Computed values

Mg2LaY2 (Cmcm), (001) surface, 11.0 Å film
functional: r2SCAN
work function φ: 3.40 eV

NbW3Se7Te (P3m1)
functional: mBEEF
DOS within ~0.4 eV of E_F: 0.294 states/eV per atom

Hf3Fe2In3 (P31m), Ga_In, 1 in 9
functional: BLYP
DOS within ~0.4 eV of E_F: 0.780 states/eV per atom

Ru2CuAl3 (P4/nmm), neutral C interstitial, 24-atom cell, from the pure elements
functional: PBEsol
energy of formation: 3.23 eV

CaRuCuSi2 (I-4m2)
functional: PET-MAD-S 1.6 (machine-learned potential)
heat of formation: -0.56 eV per atom

RuNbO4 (P-421m), (100) surface, 9.6 Å film
functional: SevenNet-0 (machine-learned potential)
surface energy per unit area: 0.92 J/m2

Ba3Rh2BiO9 (P-3m1), V_Ba^0 (site 2 of 2), 30-atom cell
functional: HSE06
remark: doubtful: the moment doesn't fit the electron count, so bands are partly filled on this k-mesh
computed widest DOS gap near the Fermi level E_F: 0.208 eV
computed electronic gap between occupied and empty levels: 0.000 eV
total magnetization of the cell: 7.5 μ_B
largest on-site spin moment: 1.070 μ_B

BaAgAsTe3(110) surface (P2_1/m), 7.8 Å film
functional: HSE06
valence band maximum below the vacuum level: 4.51 eV

V5S4 (I4/m), I_S, 1 in 12
functional: HISS
DOS within ~0.4 eV of E_F: 0.342 states/eV per atom

Ra2PdO3 (Immm), neutral O vacancy (next to 2 Pd), 30-atom cell
functional: BEEF-vdW
computed widest DOS gap near the Fermi level E_F: 0.555 eV
computed electronic gap between occupied and empty levels: 0.000 eV

VMo4Ir5 (P4/mmm)
functional: PBEsol
elastic tensor component C33: 524.0 GPa
elastic tensor component C44: 224.4 GPa
Voigt-Reuss-Hill Poisson ratio ν_VRH: 0.270
aggregate compressional wave velocity V_P: 5.945 km/s
polycrystalline shear wave velocity: 3.338 km/s
θ_D from elastic constants: 455.3 K

In6Ga2PNAs6 (P1)
functional: AM05
remark: doubtful: it includes the strain energy of another functional's geometry
heat of formation: -0.17 eV per atom

LuVO3 perovskite(001) surface, 7.7 Å film
functional: HSE06
valence band maximum below the vacuum level: 4.60 eV

Ti2TaSi6 (C222)
functional: HSE06
DOS within ~0.4 eV of E_F: 0.236 states/eV per atom

Hf2AlGe4 (P-4m2)
functional: r2SCAN
DOS within ~0.4 eV of E_F: 0.257 states/eV per atom

NiGe (P4/nmm), Cu_Ni, 1 in 16
functional: rVV10
DOS within ~0.4 eV of E_F: 0.384 states/eV per atom

Ag2CuZn3 (Cmmm), (010) surface, 12.6 Å film
functional: r2SCAN
⟨d_NN⟩: 2.587 Å
height difference between the highest and lowest nuclei in the film: 10.86 Å
minimum distance between any two atoms: 2.507 Å

Rb4IrO4(100) surface (I4/m), 4.1 Å film
functional: HISS
remark: not the ground state
largest on-site spin moment: 1.501 μ_B

Sc4Ir2Rh (R-3m), (10-11) surface, 7.6 Å film
functional: HSE06
computed electronic band gap: 0.00 eV

Pt2PdNi3 (P3m1)
functional: PBEsol
net spin moment: 0.49 μB/atom

Hf4Zr2C5 (R-3m), Nb_Hf (site 1 of 2), 1 in 12
functional: r2SCAN
energy of substitution: 0.29 eV

Ba2SrZn2Ga2 (R-3m), (11-20) surface, 11.2 Å film
functional: r2SCAN
work function φ: 2.71 eV

Y4CuIn (P21/m), Sr substituting for Y (12-fold site), 1 in 16
functional: r2SCAN+SOC
DOS within ~0.4 eV of E_F: 0.872 states/eV per atom

CsPb2Cl5(100) surface (Immm), 4.3 Å film
functional: HSEsol
electron affinity: 2.35 eV